First-principles data

CoNiPt2 [P-1] by HSE06 → density of states within about 0.2 eV of the Fermi level 0.291 states/eV per atom, spin polarisation near the Fermi level -13.80 %, largest spin moment on one atom 2.388 μB
Pd2CuIn [P4/mmm] by r2SCAN → density of states within about 0.2 eV of the Fermi level 0.210 states/eV per atom
Pt2 Sn2 Y1 [No. 139] by PBEsol → density of states within about 0.2 eV of the Fermi level 0.509 states/eV per atom
Mn4 Ni3 Pd2 Pt1 [No. 99] by PBEsol → density of states within about 0.2 eV of the Fermi level 0.872 states/eV per atom, spin polarisation near the Fermi level -8.23 %, shear modulus (Hill average) 51.04 GPa, Young's modulus (Hill average) 139.6 GPa, elastic constant C11 217.9 GPa, elastic constant C12 147.1 GPa
Al4 Co3 Cu1 [No. 123] by PBEsol+SOC → density of states within about 0.2 eV of the Fermi level 0.391 states/eV per atom
Hf1 Mo2 N2 Ti1 [No. 6], strained +2.25% in shear between [001] and [010] by MS-PBEl → density of states within about 0.2 eV of the Fermi level 0.432 states/eV per atom, energy relative to the unstrained cell 3.223 meV/atom, shear stress 3.598 GPa
Hf3ZrFe4 [P4/mmm], +3.38% shear strain between [110] and [001] by r2SCAN → density of states within about 0.2 eV of the Fermi level 0.260 states/eV per atom, energy relative to the unstrained cell 4.317 meV/atom, shear stress 2.663 GPa
Fe1 Ir1 Pt6 [No. 139], +2% biaxial strain in (001), no Poisson relaxation by PBEsol → density of states within about 0.2 eV of the Fermi level 0.929 states/eV per atom, spin polarisation near the Fermi level 11.35 %, largest spin moment on one atom 3.189 μB, magnetocrystalline anisotropy (positive for an easy axis) -0.404 meV/atom, magnetocrystalline anisotropy per volume (positive for an easy axis) -4.287 MJ/m³, orbital moment of the most magnetic element 0.073 μB
Hf3 Sn1 [No. 63] by BEEF-vdW → density of states within about 0.2 eV of the Fermi level 0.776 states/eV per atom
Bi1 Si1 Te2 Ti2 [No. 115] by r2SCAN+rVV10 → density of states within about 0.2 eV of the Fermi level 0.450 states/eV per atom
Al4 Mo1 Ni5 [No. 123], +1% (001) biaxial strain by MS2 → density of states within about 0.2 eV of the Fermi level 0.628 states/eV per atom
S2 Se2 V5 [No. 12], +1.2% (001) biaxial strain by r2SCAN → density of states within about 0.2 eV of the Fermi level 0.662 states/eV per atom, energy relative to the unstrained cell 3.303 meV/atom, mean in-plane stress, positive in tension 2.829 GPa
Ca2ZnSb2 [C2/m], -1% biaxial strain in the (010) plane by r2SCAN+SOC → density of states within about 0.2 eV of the Fermi level 0.073 states/eV per atom
Y3FeIn5 [P-62m] by WC (remark: not the ground state) → density of states within about 0.2 eV of the Fermi level 0.800 states/eV per atom, spin polarisation near the Fermi level -58.07 %, largest spin moment on one atom 1.785 μB
Ag1 Sr5 [No. 123] by PBEsol → density of states within about 0.2 eV of the Fermi level 0.927 states/eV per atom
V7Ru [I4/mmm], -4.5% uniaxial strain along [001], other dimensions held by r2SCAN+rVV10 → density of states within about 0.2 eV of the Fermi level 0.921 states/eV per atom, energy relative to the unstrained cell 30.72 meV/atom, uniaxial stress, positive in tension -17.54 GPa
Sc2LiGa2 [P4/mbm] by optB88-vdW → density of states within about 0.2 eV of the Fermi level 0.801 states/eV per atom
Re2 S4 Te2 V1 [No. 156] by optB88-vdW → density of states within about 0.2 eV of the Fermi level 0.609 states/eV per atom, spin polarisation near the Fermi level -12.09 %, largest spin moment on one atom 0.804 μB
Bi1 Sb1 W1 [No. 139], uniaxial [001] strain of +1.6% by vdW-DF-C09 → density of states within about 0.2 eV of the Fermi level 0.438 states/eV per atom
Cd1 La2 O2 Pd1 Sb2 [No. 115] by HSE06 → density of states within about 0.2 eV of the Fermi level 0.189 states/eV per atom
Nb2 Pt1 S6 [No. 12], at 1.5 GPa by rev-vdW-DF2 → density of states within about 0.2 eV of the Fermi level 0.159 states/eV per atom
Ni2Cu3In5 [P3m1] by r2SCAN → density of states within about 0.2 eV of the Fermi level 0.496 states/eV per atom
Co1 Ni2 Pd1 Si4 [No. 6] by MS-B86bl → density of states within about 0.2 eV of the Fermi level 0.247 states/eV per atom
Al2 B2 N1 P3 [No. 156] by r2SCAN+SOC → density of states within about 0.2 eV of the Fermi level 0.021 states/eV per atom
As3 Co4 Eu1 [No. 123], fixed EuCo4P3 cell by HSE06 → density of states within about 0.2 eV of the Fermi level 0.267 states/eV per atom, spin polarisation near the Fermi level -0.52 %, largest spin moment on one atom 6.873 μB
In4 N1 Sb3 [No. 160], at 1.5 GPa by PBEsol → density of states within about 0.2 eV of the Fermi level 0.207 states/eV per atom
Ta4AlW5 [P4/mmm] by PBEsol → density of states within about 0.2 eV of the Fermi level 0.725 states/eV per atom, shear modulus (Hill average) 90.26 GPa, Young's modulus (Hill average) 241.9 GPa, elastic constant C11 372.5 GPa, elastic constant C12 195.4 GPa, elastic constant C13 180.7 GPa
MnP-type IrSi [Pnma] by LAK → density of states within about 0.2 eV of the Fermi level 0.393 states/eV per atom
In2 Mg3 Pd4 [No. 164] by PBEsol → density of states within about 0.2 eV of the Fermi level 0.353 states/eV per atom
Ru2 Ta1 Zr1 [No. 123], uniaxially strained by +2.4% along [100], zero transverse strain by r2SCAN → density of states within about 0.2 eV of the Fermi level 0.873 states/eV per atom, mean Fermi velocity 3.235 10⁵ m/s, energy relative to the unstrained cell 11.17 meV/atom, uniaxial stress, positive in tension 8.263 GPa
Co4 Ni3 Pt1 [No. 25], -1% (010) biaxial strain by r2SCAN → density of states within about 0.2 eV of the Fermi level 0.893 states/eV per atom, spin polarisation near the Fermi level -69.04 %, largest spin moment on one atom 1.964 μB
Cu4 Mn1 S5 [No. 82], +2% (001) biaxial strain by HSE06 → density of states within about 0.2 eV of the Fermi level 0.272 states/eV per atom, spin polarisation near the Fermi level 98.09 %, largest spin moment on one atom 3.327 μB